DFT results

formula & symmetry & functional & spectral width of the indefinite-permittivity range [eV] & mean interband ε″ (800–2500 nm) \\
\hline
BaPd2Al3 & Cmcm & r2SCAN meta-GGA & 0.00 & 36 \\
Ca$_{2}$Ir$_{2}$Ga$_{3}$ & #12 & r2SCAN meta-GGA & 0.00 & 32 \\